DFT results

Q: What does PBEsol give for Zr3WO8 in P-4m2?
A: The density ρ is 7.611 g/cc, the ⟨dNN⟩ is 2.089 Å, the unit-cell parameter a is 3.566 Å and the mean bond length at the Zr site for 8-fold coordination is 2.202 Å.